1. Zr4C3O [Cmmm]: r2SCAN meta-GGA lattice constant a 6.645 Å, lattice constant b 9.349 Å, lattice constant c 3.305 Å
2. AgBSe2, 2D form: HSE06 hybrid DFT ionization potential 6.09 eV